First-principles data

At the r²SCAN level, Mg3FeAl3Ge2 in P-62m shows a density of 3.92 g/cm^3, a signed distance to the hull of all other phases (positive above) of 151 meV per atom, a cohesive energy of 3.27 eV per atom and a DOS at the Fermi level of 0.14 per eV per atom.